Simulation summary

trigonal AuSb$_{2}$GaTe$_{5}$ [P$\bar{3}$m1, trigonal], +3% shear strain between [0001] and [1-100]
functional: LDA
N(E) within ~0.4 eV of E$_{F}$: 0.479 states/eV per atom

hexagonal CuO [P6$_{3}$/mmc, hexagonal], at 1 GPa
functional: PBE+D3(BJ)
calculated VBM–CBM gap: 0.0 eV

monoclinic ordered Sn$_{0.5}$Ge$_{0.5}$Si$_{2}$N$_{4}$ [Pm, monoclinic], -1.5% biaxial strain in the (001) plane
functional: PBE
cell length a: 7.827 Å
unit-cell edge length b: 2.994 Å
unit-cell edge length c: 8.037 Å
crystal density: 4.211 g/cm^3
nearest-neighbor distance averaged over all atoms: 1.773 Å
d$_{min}$(Si–first shell): 1.732 Å

trigonal Ni$_{5}$Cu$_{3}$In$_{4}$ [P3m1, trigonal]
functional: SevenNet-0 (machine-learned potential)
average volume per atom: 14 Å^3/atom

hexagonal PdAgSn$_{2}$Al$_{2}$ [P$\bar{6}$m2, hexagonal]
functional: PBE
average volume per atom: 21 Å^3/atom

zincochromite (ZnCr$_{2}$O$_{4}$), +2.4% biaxial strain in the (001) plane, other dimensions held
functional: PBEsol
remark: not the ground state
magnetic moment: 0.9 μ_B/atom

rhombohedral LiAu$_{3}$O$_{2}$ [R$\bar{3}$m, rhombohedral]
functional: PBEsol
average volume per atom: 16 Å^3/atom

tetragonal Ni$_{2}$InBi [P4mm, tetragonal], at 12 GPa
functional: PBE
N(E) within ~0.2 eV of E$_{F}$: 0.407 states/eV per atom
mean Fermi velocity ⟨v$_{F}$⟩: 5.327 10⁵ m/s

TaSiC2 [P3m1]
functional: AM05
remark: doubtful
N(E) within ~0.4 eV of E$_{F}$: 0.184 states/eV per atom

TiWSi2 [Pmm2]
functional: r2SCAN
crystal density: 8.210 g/cm^3
nearest-neighbor distance averaged over all atoms: 2.606 Å
cell length a: 3.078 Å
unit-cell edge length b: 4.013 Å
unit-cell edge length c: 4.714 Å
average distance from the W site to its 12 nearest neighbors: 2.755 Å

monoclinic ordered ZnS$_{0.6}$Se$_{0.4}$ [Cm, monoclinic], +3% uniaxial strain along [001]
functional: PBE
hole eff. mass (directional harmonic avg.): 0.307 m_0
E$_{strained}$ − E$_{unstrained}$: 5.965 meV atom⁻¹
uniaxial stress σ (positive in tension): 3.058 GPa

Ca2AlTaO6 [P4/mmm]
functional: PBE
bulk modulus K: 176 GPa

hexagonal LiTaF$_{3}$ [P6$_{3}$/mmc, hexagonal]
functional: PBEsol
average volume per atom: 17 Å^3/atom

tetragonal Hf$_{4}$Zr$_{3}$C$_{3}$N$_{4}$ [I4mm, tetragonal], +2% uniaxial strain along [100], other dimensions held
functional: PBE
nearest-neighbor distance averaged over all atoms: 2.292 Å
d$_{min}$(C–first shell): 2.264 Å
longest C–neighbour distance in the first coordination sphere: 2.329 Å

tetragonal RuNiAl$_{2}$ [P4/mmm, tetragonal]
functional: MACE-MPA-0 (machine-learned potential)
bulk modulus K: 191 GPa

Hf2Zr3O10 [R-3m], at 5 GPa
functional: PBE
calculated VBM–CBM gap: 3.4 eV